DFT results

[PBEsol ΔSCF on r2SCAN+rVV10 geometries] bare a-Al2O3, Al atom (in C2H6Al; bonded to 2 C, and to 2 O of the surface) of reacted AlMe2Cl (split into C2H6Al (on Al and O) and Cl (on Al)), coverage 0.90 per nm² (remark: its lab check passed, but had no case like this; one small patch, and a learned potential made the glass; other products may be lower): aluminum 2p3/2 core-electron binding energy shift (ΔCEBE) from the same level in the substrate = 0.08 eV
[RPBE ΔSCF on r2SCAN+rVV10 geometries] bare, unpassivated (110) RuAl, surface Al atom (bonded to 6 Ru and 3 Al, and to O of the adsorbate; 0.1 Å above the adsorbate-free surface's top heavy atom) beside intact adsorbed EtCOOH, coverage 1.00 per nm² (remark: its lab check passed, but had no case like this): aluminum 2p3/2 core-electron binding energy shift (ΔCEBE) from the same level in the substrate = 0.65 eV
[RPBE ΔSCF on r2SCAN+rVV10 geometries] bare NiAl(110), surface Al atom (bonded to 6 Ni and 4 Al, and to In of the adsorbate; 0.1 Å below the adsorbate-free surface's top heavy atom; one of 2 alike) beside reacted InMe3 (split into C2H6In (on Al and Ni) and CH3 (on Al and Ni)), coverage 1.08 per nm² (remark: its lab check passed, but had no case like this; other products may be lower): aluminum 2p3/2 core-electron binding energy shift (ΔCEBE) from the same level in the substrate = -0.01 eV